DFT results

Task: estimate the DFT (r2SCAN) result for a (10-10)-oriented slab of La-Rh-Ni-Sn compound La3RhNi2Sn3 (about 13 Å thick (on the ordered crystal's own axes), with Y for the outermost La).
Answer: computed VBM–CBM gap 0.00 eV

Task: estimate the DFT (r2SCAN) result for the Zr-Au-Cu compound ZrAuCu in P-6m2, no. 187.
Answer: computed VBM–CBM gap 0.00 eV

Q: What does HLE17 give for a (110) slab of silver bismuth fluoride AgBiF4 in I4_1md, no. 109 (10.8 Å film)?
A: The computed VBM–CBM gap is 4.45 eV.

Task: estimate the hybrid DFT (HSE06) result for the potassium silver telluride KAg3Te2 in C2/m, no. 12.
Answer: computed VBM–CBM gap 0.96 eV

Task: estimate the hybrid DFT (HSE06) result for the (100) surface of Ti2RhSi2 in C2/m (8.6 Å film).
Answer: computed VBM–CBM gap 0.00 eV

Task: estimate the hybrid DFT (HSE06) result for the (010) surface of Cu2AsSe2S in Cmc21 (3.7 Å film).
Answer: computed VBM–CBM gap 0.00 eV

Task: estimate the HSE12 result for the indium rhodium fluoride InRhF6 in C2/m, no. 12.
Answer: computed VBM–CBM gap 4.73 eV

Q: What does hybrid DFT (HSE06) give for Sn6B3O9Br2Cl in R3, no. 146?
A: The computed VBM–CBM gap is 3.47 eV.

Q: What does hybrid DFT (HSE06) give for Zr8CN2 (001) in C2/m, no. 12 (4.9 Å film)?
A: The computed VBM–CBM gap is 0.00 eV.

Task: estimate the PBEsol+SOC result for the (100) surface of UBN in Cmcm (5.3 Å film).
Answer: computed VBM–CBM gap 0.00 eV

Task: estimate the r²SCAN+rVV10 result for Ta2NbSe6H3 in Cm.
Answer: computed VBM–CBM gap 1.78 eV

Task: estimate the hybrid DFT (HSE06) result for a (10-10) slab of Ca-Pt-Al-Sn compound Ca3PtAl3Sn2 in P-62m, no. 189 (6.3 Å film).
Answer: computed VBM–CBM gap 0.00 eV